Task: estimate the DFT-PBEsol result for the band of the Si-O stretch of OH bonded to Si (mixed with the bend of OH bonded to Si; motion of the slab's own bonds; the highest in wavenumber of 3 such; one mode per cell) at the reacting site after the step O-HfBr3* + H → O-HfBr2* + HBr (earlier: HfBr4 binds at O-H and loses Br as HBr) on hydroxylated (101) face of α-cristobalite SiO2 with 4.9 OH nm⁻² present as single silanols (1.6 nm² cell) (remark: not checked against measurements; the product may have lower forms).
Answer: infrared intensity (per cell, field normal to the surface) 5.4 km/mol

Q: What does HSE06-D3(BJ)//r2SCAN+rVV10 give for the etch step *HfF2 + HF(g) → *HfF2-F + H (on 1 O), where F is shared with Hf (HF splitting its H-F bond; once the site has reacted with 2 HF) on uncovered monoclinic HfO2 (001) (1.06 nm² cell) (remark: not checked against measurements; a barrierless path may exist; a higher saddle may lie on the way; a lower path may exist; the saddle covers only a later part of the step; the saddle may be that of another motion; the surface is metastable, as it has a lower form)?
A: The activation barrier (from the adsorbed state) is 0.40 eV and the transition-state energy (relative to the separated reactants) is -0.07 eV.